Computed values

Formula & Symmetry & Functional & Heat of formation [eV/atom] \\
\hline
YPdCuSn & F-43m, #216 & r²SCAN & -0.64 \\
V2CoPt8 & C2/m & r²SCAN & -0.37 \\